Calculated properties

PBEsol+SOC run on fergusonite CeNbO4, (010) slab, 5.6 Å thick layer finished: density of electronic states g(E) within roughly 0.2 eV on either side of the Fermi level = 1.395 states/eV per atom, maximum site-projected spin moment = 0.878 μ_B
rev-vdW-DF2 run on Ba4PoI4 in No. 12, (001) slab, 10.4 Å thick layer finished: density of electronic states g(E) within roughly 0.2 eV on either side of the Fermi level = 0.513 states/eV per atom
r2SCAN run on NbInS2 in No. 187, (11-20) slab, 8.2 Å thick layer finished: density of electronic states g(E) within roughly 0.2 eV on either side of the Fermi level = 0.444 states/eV per atom
r2SCAN run on YCuP in No. 109, (110) slab, 4.1 Å thick layer finished: density of electronic states g(E) within roughly 0.2 eV on either side of the Fermi level = 0.520 states/eV per atom
HSE06 run on ordered Hf0.5Zr0.5Pd2In in No. 187, (11-20) slab, 4.5 Å thick layer finished: density of electronic states g(E) within roughly 0.2 eV on either side of the Fermi level = 0.565 states/eV per atom
HSE06 run on MgRuCoGe in No. 216, (110) slab, 14.6 Å thick layer finished: density of electronic states g(E) within roughly 0.2 eV on either side of the Fermi level = 0.357 states/eV per atom
r²SCAN+D3(BJ)-ATM+SOC run on Sc2ZrAl5 in I4/mmm, (100) surface, 8.2 Å film finished: density of electronic states g(E) within roughly 0.2 eV on either side of the Fermi level = 0.483 states/eV per atom
HSE06 run on Ta3Nb3Pt2 in R32, (10-10) surface, 4.2 Å film finished: density of electronic states g(E) within roughly 0.2 eV on either side of the Fermi level = 0.648 states/eV per atom
r²SCAN+D3(BJ) run on Sc2NO in No. 15, (001) slab, 4.4 Å thick layer finished: density of electronic states g(E) within roughly 0.2 eV on either side of the Fermi level = 0.518 states/eV per atom
HSE06 run on CaRuCuSi2, film with its surfaces parallel to the (100) planes, with a thickness of about 8 Å finished: density of electronic states g(E) within roughly 0.2 eV on either side of the Fermi level = 0.442 states/eV per atom
r²SCAN+SOC run on Rh3In in Pmmn, (100) surface, 6.8 Å film finished: density of electronic states g(E) within roughly 0.2 eV on either side of the Fermi level = 1.223 states/eV per atom
HSE06 run on ScTiNi in No. 189, (10-10) slab, 14.5 Å thick layer finished: density of electronic states g(E) within roughly 0.2 eV on either side of the Fermi level = 0.615 states/eV per atom
HSE06 run on Mg4ZnSn3 in No. 123, (110) slab, 4.5 Å thick layer (remark: doubtful) finished: density of electronic states g(E) within roughly 0.2 eV on either side of the Fermi level = 0.379 states/eV per atom
TM run on Co2Ag2Cu, film with its surfaces parallel to the (001) planes, film thickness ~11 Å, plane indexed on the ordered lattice finished: density of electronic states g(E) within roughly 0.2 eV on either side of the Fermi level = 0.816 states/eV per atom, near-EF spin polarization = -63.10 %, maximum site-projected spin moment = 1.824 μ_B
HSE06 run on MgIrRhAl in No. 216, (110) slab, 4.3 Å thick layer finished: density of electronic states g(E) within roughly 0.2 eV on either side of the Fermi level = 0.468 states/eV per atom
rev-vdW-DF2 run on La3Cu2Zn in P4/mmm, (110) surface, 7.7 Å film finished: density of electronic states g(E) within roughly 0.2 eV on either side of the Fermi level = 1.057 states/eV per atom
PBEsol run on Ir4CoAl5 in P4/mmm, (101) surface, 11.6 Å film finished: density of electronic states g(E) within roughly 0.2 eV on either side of the Fermi level = 0.385 states/eV per atom, near-EF spin polarization = 2.95 %, maximum site-projected spin moment = 0.160 μ_B
HSE06 run on TaCuZn2 in P4/mmm, (110) surface, 5.9 Å film finished: density of electronic states g(E) within roughly 0.2 eV on either side of the Fermi level = 0.384 states/eV per atom
r2SCAN run on SrMg2In6 in No. 71, (100) slab, 6.7 Å thick layer (remark: doubtful: the cells may differ in a second way, such as a distortion that only some of them made, so their differences needn't come from the stated change) finished: density of electronic states g(E) within roughly 0.2 eV on either side of the Fermi level = 0.532 states/eV per atom
r2SCAN run on YCuIn in No. 189, (10-10) slab, 12.9 Å thick layer finished: density of electronic states g(E) within roughly 0.2 eV on either side of the Fermi level = 0.675 states/eV per atom
MS0 run on SrMg4Ga2 in No. 65 finished: density of electronic states g(E) within roughly 0.2 eV on either side of the Fermi level = 0.406 states/eV per atom
HISS run on L12 TiIr3 in No. 221 finished: density of electronic states g(E) within roughly 0.2 eV on either side of the Fermi level = 0.426 states/eV per atom, Fermi velocity averaged over the Fermi surface = 5.982 10⁵ m/s
r2SCAN run on NiAuSnSb in No. 156, (11-20) slab, 10.3 Å thick layer finished: density of electronic states g(E) within roughly 0.2 eV on either side of the Fermi level = 0.499 states/eV per atom
BLYP run on BaPdSn3, film with its surfaces parallel to the (100) planes, ~10 Å thick, outermost Pd replaced by Ni (remark: doubtful) finished: density of electronic states g(E) within roughly 0.2 eV on either side of the Fermi level = 0.544 states/eV per atom